## HfO2 (amorphous), reaction Hf-O + H2 → Hf-H + H-O of one molecule with one Hf-O bond, at one 1.91 Å bond picked for a low product, with the attacked Hf bonded to 6 O, and the leaving O to 2 Hf at an angle of 140° to the bond, with the molecule beside it, before it reacts
r²SCAN+rVV10 results
remark: a learned potential made the glass; other bonds change too
Bader charge of the attacked Hf: 2.62 e
Bader charge of the leaving O: -1.21 e
Bader charge of the molecule's attacking H: -0.08 e
Bader charge of the transferred H: 0.06 e

## amorphous Hf2Si2O5N2, reaction Hf-O + HF → Hf-F + H-O of one molecule with one Hf-O bond, at one 2.04 Å bond picked for a low transition state, with the attacked Hf bonded to 2 N and 3 O, and the leaving O to 3 Hf at angles of 100° and 143° to the bond, before the molecule comes
r²SCAN+rVV10 results
remark: a learned potential made the glass
Bader charge of the attacked Hf: 2.50 e
Bader charge of the leaving O: -1.29 e